- TiV2Rh9 in P-3m1: optB86b-vdW (remark: doubtful: it includes the strain energy of another functional's geometry) formation enthalpy -0.47 eV per atom
- Ag2CuAl3 in Cmmm, lattice parameters set to Ru2CuAl3 values: r2SCAN avg. NN distance r_NN 2.517 Å, mean bond length between the Ag site and its 14 nearest neighbours 2.760 Å
- AlBN2 in P-4m2, under an applied pressure of 2 GPa: PET-OMAD-S (machine-learned potential) mean atomic volume 8.0 Å³ per atom
- Mg2SnO4 in Imma: B3PW91 calculated electronic band gap 3.60 eV